Nb on B's site in BN (F-43m) was studied in DD-RSH-CAM, where its shortest Nb–N bond length, q = +2 equals 1.83 angstrom, its distance of the Nb atom from the lattice site, charge +2 equals 0.04 angstrom, its shortest Nb–N bond length, q = +1 equals 1.87 angstrom, its distance of the Nb atom from the lattice site, charge +1 equals 0.03 angstrom, its shortest Nb–N bond length, q = 0 equals 1.89 angstrom and its distance of the Nb atom from the lattice site, charge 0 equals 0.02 angstrom.